DFT results

r²SCAN+rVV10 gives C9H15N5O3 (space group P-1, #2) an energy above hull of 216 meV/atom, a cohesive energy of 4.53 eV/atom and a density of 1.58 g/cm³.
r²SCAN+rVV10 gives GaSiAsSe (space group P3m1, #156) a hole mass (in the ab plane) of 1.3 m_e and a hole mass (along c) of 0.14 m_e.
r²SCAN shifted to the HSE06 gap predicts that MgInGaF6 (space group P312, #149) has a refractive index at long wavelengths of 1.57, an electronic permittivity of 2.47, a refractive index at 589 nm of 1.60, a birefringence at long wavelengths of 0.014, a birefringence at 589 nm of 0.020 and a Abbe number of 25.
r²SCAN gives SrMgCu2Ga2 (space group P-3m1, #164) a resistivity times mean free path along worst axis of 83.7 ×10⁻¹⁶ Ω m².